PBEsol predicts that HfSnO4 [Pmma] has a harmonic mean of the directional hole effective masses of 4.114 m_0.
GLLB-SC gives InGaN₂ [Cm, no. 8] (-1% [010] uniaxial strain) a harmonic mean of the directional hole effective masses of 0.326 m_0.
WC predicts that orthorhombic FeS₂ (remark: doubtful) has a harmonic mean of the directional hole effective masses of 0.850 m_0.
mBJ gives Hf₂ZrSnO₈ [P-42m, no. 111] (remark: doubtful) a harmonic mean of the directional hole effective masses of 2.401 m_0.
PBE predicts that In2Ga5AlN8 [Cm] has a harmonic mean of the directional hole effective masses of 0.396 m_0.
LDA gives SbTaF₈ [P2/m, no. 10] a harmonic mean of the directional hole effective masses of 1.328 m_0.
PBEsol gives beta-Ge₃N₄ (-0.5% (0001) biaxial strain) a harmonic mean of the directional hole effective masses of 8.819 m_0, an energy relative to the unstrained structure of 0.788 meV/atom and an average in-plane normal stress (+ tensile, − compressive) of -2.054 GPa.
PBEsol gives α-NaN₃ (pressurized to 3 GPa) a harmonic mean of the directional hole effective masses of 2.281 m_0.
r²SCAN+D4 predicts that Zn₂SSe [R3m, no. 160] has a harmonic mean of the directional hole effective masses of 0.365 m_0.
PBE gives Ba₃HfTi₂O₉ [Pmm2, no. 25] (+2.4% (100) biaxial strain) (remark: doubtful) a harmonic mean of the directional hole effective masses of 1.392 m_0 and an energy relative to the unstrained structure of 10.82 meV/atom.
PBE gives Cs₂SnICl₅ [I4mm, no. 107] (+3% (100) biaxial strain) a harmonic mean of the directional hole effective masses of 1.374 m_0, an energy relative to the unstrained structure of 2.332 meV/atom and an average in-plane normal stress (+ tensile, − compressive) of 0.382 GPa.
PBE predicts that TlPbI₃ [Pm-3m, no. 221] has a harmonic mean of the directional hole effective masses of 0.142 m_0.
RPBE predicts that cubic perovskite PbTiO₃ has a harmonic mean of the directional hole effective masses of 0.464 m_0.
PBEsol predicts that Ba₂AlTaO₆ [P4/mmm, no. 123] (-2% (100) biaxial strain) (remark: doubtful) has a harmonic mean of the directional hole effective masses of 1.368 m_0.
PBE gives MgMnSe₂ [P-4m2, no. 115] (remark: doubtful) a harmonic mean of the directional hole effective masses of 1.365 m_0.
PBE gives InAl₂P₃ [P3m1, no. 156] (-2.4% (0001) biaxial strain) a harmonic mean of the directional hole effective masses of 0.317 m_0, an energy relative to the unstrained structure of 13.57 meV/atom and an average in-plane normal stress (+ tensile, − compressive) of -4.099 GPa.
GLLB-SC predicts that GaAlN₂ [Pmn2₁, no. 31] (-3% (100) biaxial strain) has a harmonic mean of the directional hole effective masses of 0.662 m_0.
LDA gives 10H-ZnS [P6₃mc, no. 186] (+0.8% (0001) biaxial strain) a harmonic mean of the directional hole effective masses of 0.390 m_0. Measurements on unstrained ZnS (phase not stated) find a hole mass of 0.59 m_e.
PBE predicts that Hf₃ZrO₈ [I-42m, no. 121] (-2.4% (100) biaxial strain) (remark: doubtful) has a harmonic mean of the directional hole effective masses of 1.105 m_0 and an energy relative to the unstrained structure of 17.98 meV/atom.
r2SCAN gives CsLuC₂O₆ [C2/c, no. 15] (+1% [100] uniaxial strain) (remark: doubtful) a harmonic mean of the directional hole effective masses of 2.961 m_0.
PBEsol predicts that InGaAl2O6 [R3] (+1.2% uniaxial strain along [0001]) has a harmonic mean of the directional hole effective masses of 1.666 m_0, an energy relative to the unstrained structure of 1.091 meV/atom and a uniaxial tensile stress (negative in compression) of 3.330 GPa.
PBEsol gives ScBi₂AlO₆ [R3, no. 146] (+3% biaxial (0001) strain at constant perpendicular cell length) (remark: doubtful) a harmonic mean of the directional hole effective masses of 3.391 m_0.
rev-vdW-DF2 gives SnGeSeTe [Pmn21] (+0.75% uniaxial strain along [100]) (remark: doubtful: the gap is so narrow that the bands may be inverted) a harmonic mean of the directional hole effective masses of 0.180 m_0.
PBEsol predicts that Sc₂GaAlO₆ [R3, no. 146] has a harmonic mean of the directional hole effective masses of 1.584 m_0.
PBE+D3(BJ) gives TeSe₅ [C2, no. 5] (+2.4% (001) biaxial strain) a harmonic mean of the directional hole effective masses of 0.218 m_0, an energy relative to the unstrained structure of 1.937 meV/atom and an average in-plane normal stress (+ tensile, − compressive) of 0.672 GPa.
r2SCAN predicts that Ga₃AsP₂O₁₂ [C2, no. 5] (remark: doubtful) has a harmonic mean of the directional hole effective masses of 3.551 m_0.
r²SCAN+rVV10 gives ScInCS [P3m1, no. 156] (remark: doubtful) a harmonic mean of the directional hole effective masses of 0.354 m_0.
PBEsol gives Li₂GaScO₄ [C2/m, no. 12] (remark: doubtful) a harmonic mean of the directional hole effective masses of 1.729 m_0.
PBE+D3(BJ) predicts that Al2SeS [P-6m2] (+4.5% biaxial strain in the (0001) plane, other dimensions held) has a harmonic mean of the directional hole effective masses of 0.560 m_0, an energy relative to the unstrained structure of 33.88 meV/atom and an average in-plane normal stress (+ tensile, − compressive) of 4.865 GPa.
r2SCAN predicts that La4PdZnO8 [C2/m] (remark: doubtful) has a harmonic mean of the directional hole effective masses of 1.527 m_0.
PBE gives SnSi₃O₈ [Fmm2, no. 42] (pressurized to 3 GPa) (remark: doubtful) a harmonic mean of the directional hole effective masses of 2.042 m_0.
TPSS predicts that cubic HfO2 [Fm-3m] has a harmonic mean of the directional hole effective masses of 0.719 m_0.